Simulation summary

Crystal  Symmetry  Case  Functional  Static dielectric constant κ
GaMg6LiO8  P4/mmm  +2% uniaxial strain along [110], other dimensions held  DFT-PBE  19.7